Calculated properties

We ran r2SCAN meta-GGA on Heusler Fe2MnSi (elements: metals) and found that its energy of the cheapest swap of two unlike atoms is -0.07 eV.

When RhCu12Ga3 in P4/mmm, #123 is calculated with r2SCAN meta-GGA, the volume is 12 Å³/atom.